Crystal & Space group & Theory & Threshold energy for direct absorption of 1 per micrometer [eV] & Calculated energy difference ΔE (absorption onset minus band gap) [eV] & Threshold energy for direct absorption of 10 per micrometer [eV] & α$_{dir}$(589 nm) [per μm] & Limiting efficiency of a 0.5-micrometre-thick solar cell based on the direct absorption spectrum [%] \\
\hline
double perovskite Sr$_2$InTaO$_6$ & - & r2SCAN shifted to the HSE06 gap & 6.17 & 0.30 & 6.30 & 0.00 & 0.0 \\
ZnMn$_2$O$_8$ & P$\bar{3}$, no. 147 & r2SCAN+rVV10 shifted to the HSE06 gap & 2.89 & 0.08 & 2.94 & 0.00 & 5.8 \\
ThP$_2$O$_6$F$_2$ & P$\bar{3}$m1, no. 164 & r2SCAN+rVV10 shifted to the HSE06 gap & 7.29 & 0.41 & 7.50 & 0.00 & 0.0 \\
CsK2UF8 & I4/mmm & r2SCAN+U shifted to the HSE06 gap & 5.72 & 2.31 & 5.79 & 0.00 & 0.0 \\
KYbO$_2$ & P6$_3$/mmc, no. 194 & r2SCAN shifted to the HSE06 gap & 5.14 & 0.41 & 5.19 & 0.00 & 0.0 \\
Y$_8$Cu$_7$MgO$_{20}$ & P1, no. 1 & r2SCAN shifted to the HSE06 gap & 3.56 & 0.40 & 4.27 & 0.00 & 1.6 \\
C$_2$H$_3$N$_5$O$_2$ & P2$_1$2$_1$2$_1$, no. 19 & r2SCAN+rVV10 shifted to the HSE06 gap & 5.11 & 0.11 & 5.15 & 0.00 & 0.0 \\
PbTaSbO$_6$ & P$\bar{3}$1c, no. 163 & r2SCAN shifted to the HSE06 gap & 4.33 & 1.33 & 5.18 & 0.00 & 1.6 \\
C10H9NO2Se & P-1 & r2SCAN+rVV10 shifted to the HSE06 gap & 3.38 & 0.10 & 3.65 & 0.00 & 1.8 \\
ordered CeI1.5Cl1.5 & P-6 & r2SCAN+U shifted to the HSE06 gap & 3.74 & 0.07 & 4.94 & 0.00 & 0.3 \\
Pb$_2$OClF & Cmme, no. 67 & r2SCAN shifted to the HSE06 gap & 3.70 & 0.14 & 4.68 & 0.00 & 0.5 \\
MgCd$_2$NpO$_6$ & P2$_1$/c, no. 14 & r2SCAN shifted to the HSE06 gap & 4.28 & 0.65 & 4.51 & 0.00 & 0.1 \\
Cs3Cr2O8H & C2/c & r2SCAN shifted to the HSE06 gap & 4.47 & 0.03 & 4.52 & 0.00 & 0.0 \\
LiAcOBr$_2$ & P4/nmm, no. 129 & r2SCAN shifted to the HSE06 gap & 5.86 & 0.57 & 6.62 & 0.00 & 0.0 \\
Fr3Ag2F9 & P-3m1 & r2SCAN shifted to the HSE06 gap & 2.92 & 0.01 & 2.92 & 0.00 & 5.6 \\
Pb(NH$_3$)$_2$Cl$_2$ & C2/m, no. 12 & r2SCAN shifted to the HSE06 gap + SOC & 4.15 & 0.34 & 4.34 & 0.00 & 0.0 \\